When ScMg3 (Pm-3m, #221) is calculated with DFT-r2SCAN, the mean Bader charge (Sc) is 0.88 e and the mean Bader charge (Mg) is -0.29 e. We ran r2SCAN+rVV10 on CrGeOS (Imm2) and found that its mean Bader charge (Cr) is 1.35 e, its mean Bader charge (Ge) is 0.96 e, its mean Bader charge (O) is -1.26 e and its mean Bader charge (S) is -1.05 e. When ScBe3As3 (R-3, #148) is calculated with DFT-r2SCAN, the mean Bader charge (Sc) is 1.69 e, the mean Bader charge (Be) is 1.58 e and the mean Bader charge (As) is -2.14 e. We ran r2SCAN+rVV10 on C15H14N4O4 (P-1, #2) and found that its mean Bader charge (C) is 0.11 e, its mean Bader charge (H) is 0.10 e, its mean Bader charge (O) is -0.50 e and its mean Bader charge (N) is -0.26 e. We ran DFT-r2SCAN on TiNbPdCu (P4mm, #99) and found that its mean Bader charge (Ti) is 1.26 e, its mean Bader charge (Nb) is 0.20 e, its mean Bader charge (Pd) is -1.02 e and its mean Bader charge (Cu) is -0.44 e. We ran DFT-r2SCAN on NiPS (Pmn21) and found that its mean Bader charge (Ni) is 0.45 e, its mean Bader charge (P) is 0.21 e and its mean Bader charge (S) is -0.65 e. We ran DFT-r2SCAN on Co2NiAl9 (Immm) and found that its mean Bader charge (Co) is -4.22 e, its mean Bader charge (Ni) is -4.50 e and its mean Bader charge (Al) is 1.44 e. We ran r2SCAN+rVV10 on Ba3Sn2As4 (P21/c, #14) and found that its mean Bader charge (Ba) is 1.36 e, its mean Bader charge (Sn) is 0.53 e and its mean Bader charge (As) is -1.28 e. When half-Heusler lithium zinc arsenide (F-43m, #216) is calculated with DFT-r2SCAN, the mean Bader charge (Li) is 0.87 e, the mean Bader charge (Zn) is 0.49 e and the mean Bader charge (As) is -1.36 e. We ran r2SCAN+rVV10 on C15H10Cl2O (P-1, #2) and found that its mean Bader charge (C) is 0.06 e, its mean Bader charge (H) is 0.08 e, its mean Bader charge (O) is -1.19 e and its mean Bader charge (Cl) is -0.25 e. When ZrTaGaC (P-6m2, #187) is calculated with DFT-r2SCAN, the mean Bader charge (Zr) is 1.57 e, the mean Bader charge (Ta) is 1.41 e, the mean Bader charge (Ga) is -0.90 e and the mean Bader charge (C) is -2.07 e. We ran r2SCAN+rVV10 on CsYMgSe3 (P21/m, #11) and found that its mean Bader charge (Cs) is 0.81 e, its mean Bader charge (Y) is 1.96 e, its mean Bader charge (Mg) is 1.63 e and its mean Bader charge (Se) is -1.47 e. We ran DFT-r2SCAN on Sc3IrAg2 (Cmmm, #65) and found that its mean Bader charge (Sc) is 1.58 e, its mean Bader charge (Ir) is -2.20 e and its mean Bader charge (Ag) is -1.27 e. When KNa4CuO2S (P4/mmm, #123) is calculated with DFT-r2SCAN, the mean Bader charge (K) is 0.75 e, the mean Bader charge (Na) is 0.85 e, the mean Bader charge (Cu) is 0.30 e, the mean Bader charge (O) is -1.41 e and the mean Bader charge (S) is -1.62 e. We ran DFT-r2SCAN on FeSbTe (P21/c, #14) and found that its mean Bader charge (Fe) is 0.09 e, its mean Bader charge (Sb) is 0.16 e and its mean Bader charge (Te) is -0.25 e. When SrMg2ReN4 (Pmn21, #31) is calculated with DFT-r2SCAN, the mean Bader charge (Sr) is 1.50 e, the mean Bader charge (Mg) is 1.69 e, the mean Bader charge (Re) is 2.07 e and the mean Bader charge (N) is -1.74 e. We ran DFT-r2SCAN on Ga2Al5 (R-3m, #166) and found that its mean Bader charge (Ga) is -0.43 e and its mean Bader charge (Al) is 0.17 e. We ran DFT-r2SCAN on Ba2SrCa3 (Cmmm, #65) and found that its mean Bader charge (Ba) is 0.58 e, its mean Bader charge (Sr) is 0.72 e and its mean Bader charge (Ca) is -0.63 e. We ran DFT-r2SCAN on LaPd2Ga (Pnma, #62) and found that its mean Bader charge (La) is 1.52 e, its mean Bader charge (Pd) is -0.82 e and its mean Bader charge (Ga) is 0.12 e. We ran r2SCAN+rVV10 on Sr3As2F (C2/c, #15) and found that its mean Bader charge (Sr) is 1.45 e, its mean Bader charge (As) is -1.73 e and its mean Bader charge (F) is -0.89 e. We ran DFT-r2SCAN on Nd4Si2O7S3 (I41/amd) and found that its mean Bader charge (Nd) is 2.15 e, its mean Bader charge (Si) is 3.31 e, its mean Bader charge (O) is -1.61 e and its mean Bader charge (S) is -1.32 e. We ran DFT-r2SCAN on Ta2GeC (R3m, #160) and found that its mean Bader charge (Ta) is 1.46 e, its mean Bader charge (Ge) is -0.94 e and its mean Bader charge (C) is -1.98 e. When MgScAlO4 (R3m) is calculated with DFT-r2SCAN, the mean Bader charge (Mg) is 1.74 e, the mean Bader charge (Sc) is 2.12 e, the mean Bader charge (Al) is 2.58 e and the mean Bader charge (O) is -1.61 e. When Tl3(SeH)4 (P-1, #2) is calculated with r2SCAN+rVV10, the mean Bader charge (Tl) is 0.56 e, the mean Bader charge (H) is -0.10 e and the mean Bader charge (Se) is -0.32 e. We ran DFT-r2SCAN on Zr8Co2IrCu (C222) and found that its mean Bader charge (Zr) is 0.88 e, its mean Bader charge (Co) is -1.53 e, its mean Bader charge (Ir) is -2.41 e and its mean Bader charge (Cu) is -1.54 e. We ran DFT-r2SCAN on indium (P4132, #213) and found that its mean Bader charge (In) is 0.00 e. When Ce(CO3)2 (I-42d, #122) is calculated with DFT-r2SCAN, the mean Bader charge (Ce) is 2.58 e, the mean Bader charge (C) is 2.42 e and the mean Bader charge (O) is -1.24 e. When Cu7Ag3 (P4/mmm, #123) is calculated with DFT-r2SCAN, the mean Bader charge (Cu) is 0.01 e and the mean Bader charge (Ag) is -0.03 e. We ran DFT-r2SCAN on RbTa3O6(TeO3)2 (Pbcm, #57) and found that its mean Bader charge (Rb) is 0.89 e, its mean Bader charge (Ta) is 3.06 e, its mean Bader charge (Te) is 2.44 e and its mean Bader charge (O) is -1.25 e. We ran DFT-r2SCAN on U2RuGa8 (P4/mmm) and found that its mean Bader charge (U) is 1.21 e, its mean Bader charge (Ru) is -0.94 e and its mean Bader charge (Ga) is -0.18 e. We ran DFT-r2SCAN on Fr2RbCmF6 (Fm-3m, #225) and found that its mean Bader charge (Fr) is 0.94 e, its mean Bader charge (Rb) is 0.90 e, its mean Bader charge (Cm) is 2.26 e and its mean Bader charge (F) is -0.84 e. When BaMg2(BO3)2 (P-1, #2) is calculated with DFT-r2SCAN, the mean Bader charge (Ba) is 1.66 e, the mean Bader charge (Mg) is 1.75 e, the mean Bader charge (B) is 2.41 e and the mean Bader charge (O) is -1.66 e.